DFT results

We ran PBEsol on the Sb_Mg defect in orthorhombic Cd1 Mg2 S2 Se1 (Cmc2₁) (1 in 12) and found that its ΔE_sub is 4.0 eV.

We ran r2SCAN+rVV10 on Cr substituting for W in WTi2SiC4 (P3m1) (1 in 4) and found that its ΔE_sub is -0.8 eV.

We ran r2SCAN+rVV10 on the As_Ti defect in hexagonal TiB₂ (1 in 8) and found that its ΔE_sub is 8.1 eV.

When the Ge_Ga defect (site 2 of 2) in orthorhombic Ba1 Ga4 O7 (Pmn2₁) (1 in 16) is calculated with HSE06, the ΔE_sub is 2.5 eV.

We ran r2SCAN on the Fe_Al defect in monoclinic Al1 Co1 Ni1 Pt1 (Cm) (1 in 9) and found that its ΔE_sub is 0.4 eV.

When the Hg_Ga defect (4-fold site) in tetragonal Al4 Ga3 Sr2 Zn1 (P-4m2) (1 in 12) is calculated with r2SCAN+SOC, the ΔE_sub is 0.1 eV.

We ran LDA on the Bi_Si defect in orthorhombic Ge1 Mg2 N4 Si1 (Pmn2₁) (1 in 4) (remark: doubtful: it includes the strain energy of another functional's geometry) and found that its ΔE_sub is 6.9 eV.

We ran PBEsol on C substituting for N (site 5 of 6) in TaMo7N8 (Cm) (1 in 16) and found that its ΔE_sub is 1.1 eV.